DD-r2SCAN gives the P-Ga pair (P_Si–Ga_Si) in alpha-quartz silica [P3221] (in its lowest form at each charge) (remark: not checked against measurements) a lowest principal value of the elastic dipole (positive if it expands the crystal) (charge 0) of -3.0 eV, a middle principal value of the elastic dipole (positive if it expands the crystal) (charge 0) of -0.4 eV and a highest principal value of the elastic dipole (positive if it expands the crystal) (charge 0) of 4.2 eV.

r²SCAN gives a vacancy of Cd next to a vacancy of Cd in zinc-blende CdTe [F-43m] (charge -2, atom: Cd with 3 Te at 2.76 to 2.79 Å, 5.1 Å from the defect) a Bader charge of Cd (ground state) of 0.57 e and a change in the Bader charge of Cd (from the perfect crystal) of -0.03 e.

rev-vdW-DF2 predicts that an ordered monolayer of the amine C6H7N (R-NH2 → RNH2*, R = phenyl) on bare (10-10)-oriented AlN surface (2.59 molecules per nm², 2 per cell) (remark: protons moved, so the layer isn't quite the equation's product) has a mean number of bonds to the surface of 2 per molecule, a mean bond length from the molecule's N to the surface's Al of 1.92 Å and a mean bond length from the molecule's C to the surface's Al of 2.31 Å.

r2SCAN+rVV10 predicts that the etch step (*Ge)SiCl3 + H2O(g) → *GeH + SiCl3(OH)(g) (H2O breaking the last Si-Ge back bond) on hydrogen-terminated germanium (111) with one Ge-H bond per top-layer atom (1.25 nm² cell) has a change in the cell's outward dipole (at the transition state, from the surface before the step) of 0.43 e Å, a Hirshfeld charge of the reacting Ge atom (at the transition state) of -0.08 e, a Hirshfeld charge of the reacting Si atom (at the transition state) of 0.39 e, a Hirshfeld charge of the reacting O atom (at the transition state) of -0.13 e, a Hirshfeld charge of the reacting H atom (at the transition state) of 0.09 e and a change in the cell's outward dipole (after the step, with any gaseous product gone, from the surface before the step) of 0.19 e Å.

PBEsol ΔSCF on r2SCAN+rVV10 geometries predicts that a surface O atom (bonded to 2 Ga, and to Si of the adsorbate; level with the adsorbate-free surface's top heavy atom) beside reacted Si2H6 (split into H5Si2 (on O) and H (on Ga)) on pristine β-Ga2O3(010) (coverage 0.73 per nm²) (remark: its lab check passed, but had no case like this; the surface is metastable, as it has a lower form; other products may be lower) has a core-level O 1s binding energy (from the vacuum level of the adsorbate-free surface, calibrated to one measured line) of 537.45 eV and a core-level O 1s binding-energy shift (relative to the substrate's own line) of 1.02 eV.

r2SCAN+rVV10 gives a C atom (bonded to 3 H and C) of intact adsorbed EtOH on hydroxylated anatase TiO2 (001) facet with 4.7 singly coordinated OH groups per nm² (coverage 0.78 per nm²) (remark: the real surface's full reconstruction is left out) a bond length C-H of 1.09 Å, a bond length C-C of 1.51 Å and a height above the adsorbate-free surface's top heavy atom of 1.8 Å.

HSE06 ΔSCF on r2SCAN geometries gives the Sc-B pair (Sc_Si–B_Si) in 4H-silicon carbide (4H polytype, charge 0, on the Si site with 4 C at 1.88 to 1.89 Å, atom: B with 4 C at 1.61 to 1.84 Å, part of the defect) (remark: such values missed their lab check, which had only other elements) a core-level B 1s binding-energy shift (relative to B on Si's site at charge -1) of 0.81 eV.

r2SCAN with semicore states predicts that an amorphous mixed oxide of indium, gallium and zinc in the atomic proportions 1:2:1 (defect-free) (remark: such values missed their lab check; a learned potential made the glass) has a mean size of the quadrupole coupling C_Q of ⁶⁷Zn (highest of 8 quenched samples) of 27.6 MHz, a scatter (1σ) of the mean size of the quadrupole coupling C_Q of ⁶⁷Zn (over 8 quenched samples) of 2.8 MHz, a mean size of the quadrupole coupling C_Q of ⁷¹Ga (mean over 8 quenched samples) of 17.8 MHz, a mean size of the quadrupole coupling C_Q of ⁷¹Ga (lowest of 8 quenched samples) of 15.6 MHz, a mean size of the quadrupole coupling C_Q of ⁷¹Ga (highest of 8 quenched samples) of 19.2 MHz and a scatter (1σ) of the mean size of the quadrupole coupling C_Q of ⁷¹Ga (over 8 quenched samples) of 1.3 MHz.

B3LYP-D4/C-PCM predicts that the first intermediate in the aqueous oxidation of the Si-Sb bond of SiH2(OH)-SbH2 (a cluster model of antimony-doped silicon) by H2O2 with NH3 (3 further explicit waters, etchant at 1 mol/L, its parts already together, multistep oxidation; at this point: adduct) has a Si-Sb distance (bond to the leaving group) of 2.841 Å.

HSE predicts that Li on Ga's site in zinc-blende GaP [F-43m] (net spin 1 μB at charge -1 and 0 μB at charge -2) has a transition level above valence band (-1/-2) of 0.43 eV and a transition level below conduction band (-1/-2) of 1.83 eV.

PBEsol ΔSCF on HSE06 geometries predicts that an Al atom (bonded to 5 O at 1.75 to 2.06 Å; 2.1 Å from the defect's centre; 5.1 Å into the amorphous Al2O3 from the interface) at an O vacancy (charge +2; 4.3 Å into the amorphous Al2O3 from the interface) in a stack of amorphous Al2O3 on amorphous InGaZnO4 (remark: atoms' shifts narrowly missed their lab check; one small model of the interface; includes a wider rearrangement of the stack; the frozen core made Al's shifts 12% off in test molecules) has a core-level Al 2p binding-energy shift (relative to the mean line inside the amorphous Al2O3 without the defect) of 0.50 eV, an initial-state part of the Al 2p shift (relative to the mean line inside the amorphous Al2O3 without the defect) of 0.54 eV and a final-state (screening) part of the Al 2p shift (relative to the mean line inside the amorphous Al2O3 without the defect) of -0.04 eV.

HSE06 on r2SCAN geometries gives a Ga atom (bonded to 4 O at 1.81 to 1.86 Å) in amorphous In-Ga-Zn oxide (In:Ga:Zn = 3:2:1) (defect-free, quenched sample 6) (remark: such values missed their lab check; a learned potential made the glass) a quadrupole coupling C_Q of ⁷¹Ga of 14.5 MHz.

rev-vdW-DF2 gives the band of the symmetric Si-O stretch of O bonded to C and Si (mixed with the Si-C stretch of CH2 bonded to C and Si; skeletal bend at Si bonded to C, N and two O; the higher in wavenumber of 2 such; one mode per cell) at the reacting site after the step N-H* + Si(nPr)(OMe)3 → N-Si(nPr)(OMe)2* + MeOH on β-Si3N4(0001) with 6.0 NH2 and 6.0 NH per nm² (1.5 nm² cell) (remark: such values missed their lab check in r2SCAN+rVV10; the product may have lower forms) a harmonic wavenumber of 744 cm-1.

HSE predicts that Ir on In's site in InAl3P4 [P-43m] (an ordered alloy) (remark: a charge may not be stable) has a lowest stable charge of -2 e.

LAK on r2SCAN geometries gives an O atom (of a hydroxyl; neighbours Ga at 1.97 Å (which has 4 O), Ga at 2.22 Å (5 O), Zn at 2.22 Å (5 O); H at 0.972 Å; 0.97 Å from the defect) at interstitial H (charge -1; as a hydroxyl; nearest metals Ga at 2.2 Å, Zn at 2.5 Å, Ga at 2.5 Å, Ga at 2.7 Å and Ga at 3.1 Å) in amorphous GaZnO_x (Ga/Zn = 5/1) (remark: such values missed their lab check; a learned potential made the glass; metals trap two of the electrons; includes a lasting rearrangement of the glass; the sign means little, as η is near 1) a quadrupole coupling C_Q of ¹⁷O of -5.24 MHz and a field-gradient asymmetry η of 0.89.

rev-vdW-DF2//r2SCAN+rVV10 gives the reaction NH2(surface) + 1/2 Br2(g) → Br(surface) + 1/2 N2(g) + H2(g) on GaN(0001) surface with 3/4 ML NH2 and 1/4 ML NH3 atop Ga, after substitution of Br for 5.7 NH2 per nm² (1.05 nm² cell) (remark: not checked against measurements; a rebuilt layer, which a real surface needn't reach; the polar slab has an unscreened field) a mean reaction energy (from zero up to this coverage) of -0.51 eV.